Computed values

## RbCl$_2$F [Cm], O substitutional on F (OF), site fraction 1/9
DFT-HSE06 results
energy of substitution: 2.77 eV

## cinnabar (HgS) [P3221], W substituting for Hg, 1 in 12
DFT (LDA) results
remark: doubtful: it includes the strain energy of another functional's geometry
energy of substitution: 1.56 eV